Compound; Space group; Functional; Result
La₃Si₂O₈F; C2/c; r2SCAN+SOC; "valence spin splitting 0.00 meV; valence spin splitting coefficient α 0.00 eV Å; conduction spin splitting 0.00 meV; conduction spin splitting coefficient α 0.00 eV Å"
K₄ZnCl₆; R3̄c; r2SCAN+rVV10; "electron mass (in the ab plane) 0.54 m_e; electron mass (along c) 0.51 m_e"
YPdAu₄; R3m; r2SCAN; volume 18.9 Å³/atom
FePO₄; P6₃mc; r2SCAN+U; mean electron mass 5.90 m_e